H2O adsorbed on Ru(0001) precovered with 1.3 dmpd per nm² (1.59 nm² cell, dmpd: 2,4-dimethylpentadienyl) was studied in rev-vdW-DF2, where its shortest O-Ru distance (adsorbate O, surface Ru) equals 2.33 Å and its intra-adsorbate O–H bond length equals 0.98 Å.